[r²SCAN+rVV10] polar orthorhombic (Pca21) Hf0.5Zr0.5O2 with Al on 6.25% of the cation sites and compensating vacancies on 1.56% of the O sites, (001) film at +1% biaxial strain, one quasi-random Hf15Zr15Al2O63 cell: density = 7.867 g/cm³, effective polar phonon frequency = 281 cm-1
[r²SCAN+rVV10] wurtzite GaN with Mg on 16.7% of the cation sites and Zr on 16.7% of the cation sites, stress-free, one quasi-random Ga32Mg8Zr8N48 cell: density = 5.435 g/cm³, effective polar phonon frequency (perpendicular to c) = 528 cm-1, effective polar phonon frequency (along c) = 450 cm-1
[r²SCAN+rVV10] wurtzite-type AlN with gallium substituted on 8.33% and lutetium on 8.33% of the cation sites, zero pressure, one Al40Ga4Lu4N48 SQS: density = 4.338 g/cm³, effective polar phonon frequency (perpendicular to c) = 640 cm-1, effective polar phonon frequency (along c) = 581 cm-1
[rev-vdW-DF2] solid In(C7H9O2)3 (C7H9O2 has SMILES CC(=O)C1=C([O-])CCC1), hypothetical molecular crystal built by substitution into the Al analogue's structure, P21/c, 4 f.u. per primitive cell: density = 1.638 g/cm³, lattice constant along the unique axis = 15.727 Å
[PBEsol] ditungsten nitride (W2N) in #141, random distribution of tungsten vacancies, defect-to-lattice-site ratio 12.0:100, corresponding to 18% of the tungsten positions: density = 15.3 g/cm³, volume change from the perfect crystal with as many sites (uncertain by 0.5 points or more) = -3.8 %
[PBEsol] intermetallic YAl in #63, antisite mixing between the sublattices, chemical long-range order 0.00 on a scale from 0 for random to 1 for ordered (remark: even the perfect host changes shape in PBEsol, so it may not keep this structure; the lattice partly rebuilt itself on relaxing; a cell changed shape, which a film might not allow): density = 4.03 g/cm³, volume change from the perfect crystal with as many sites (uncertain by 0.5 points or more) = -3.2 %
[PBEsol] intermetallic Pt2Al3 in #164, Pt randomly substituted for Al, defect-to-lattice-site ratio 6.0:100, corresponding to 10% of the aluminum positions: density = 10.8 g/cm³, volume change from the perfect crystal with as many sites (uncertain by 0.5 points or more) = 0.8 %
[PBEsol] tantalum disilicide (TaSi2) in #180, O atoms dispersed at random in the lattice interstices, 5.8 for every 100 atomic sites of the perfect crystal (remark: the interstitials may not be on their most stable site): density = 8.92 g/cm³, volume change from the perfect crystal with as many sites (uncertain by 0.5 points or more) = 3.9 %
[PBEsol] CoSi2 in Fm-3m, randomly placed Ge atoms on Si sites, 2.9 per 100 lattice sites, or 4% of the Si sites: density = 5.24 g/cm³, volume change from the perfect crystal with as many sites (uncertain by 0.5 points or more) = 0.5 %
[r²SCAN+rVV10] t-phase HfO2 (P42/nmc) with 6.25% Nd (cation-site basis) and 1.56% compensating O vacancies (O-site basis), zero pressure, one Hf30Nd2O63 SQS (remark: the tetragonal cell is distorted, and is tetragonal only on average): density = 10.292 g/cm³, effective polar phonon frequency = 216 cm-1
[r²SCAN+rVV10] tetragonal (P42/nmc) ZrO2 with Ca on 3.12% of the cation sites and compensating vacancies on 1.56% of the O sites, clamped to the polar phase's (001) plane at -2% biaxial strain, in its own lowest orientation, one quasi-random Zr31CaO63 cell: density = 6.116 g/cm³, effective polar phonon frequency = 244 cm-1
[PBEsol] Ti3Al in P63/mmc, antisite disorder, long-range order parameter 0.00, where 1 is ordered and 0 random: density = 4.33 g/cm³, volume change from the perfect crystal with as many sites (uncertain by 0.5 points or more) = 1.2 %